DFT results

DFT (r2SCAN) predicts that rhombohedral AlGa4In2P7 in R3m has a reciprocal of the direction-averaged inverse hole effective mass of 0.285 m₀.
DFT-PBEsol gives Zn5Se4Te in P3m1 a reciprocal of the direction-averaged inverse hole effective mass of 0.264 m₀.
WC predicts that hexagonal SrHOF in P63mc (+4.5% shear strain between [1-100] and [11-20]) (remark: doubtful) has a reciprocal of the direction-averaged inverse hole effective mass of 4.436 m₀.
DFT (LDA) gives CaSn2Te3 in P-3m1 (+1% biaxial strain in the (0001) plane) a reciprocal of the direction-averaged inverse hole effective mass of 0.106 m₀, a total energy per atom referenced to zero strain of 1.240 meV atom⁻¹ and an average in-plane normal stress (+ tensile, − compressive) of 0.641 GPa.
r2SCAN+D3(BJ) predicts that hexagonal Bi2Si3Se9 in P63/m has a reciprocal of the direction-averaged inverse hole effective mass of 0.852 m₀.
DFT-PBEsol predicts that monoclinic AlGa5P2Sb4 in C2 has a reciprocal of the direction-averaged inverse hole effective mass of 0.114 m₀.
SCAN predicts that tetragonal CdRb2GeTe4 in I-42m (on the lattice of Cs2CdGeTe4) (remark: doubtful) has a reciprocal of the direction-averaged inverse hole effective mass of 0.663 m₀.
rSCAN gives cubic Li6PO5I in F-43m (remark: doubtful) a reciprocal of the direction-averaged inverse hole effective mass of 3.670 m₀.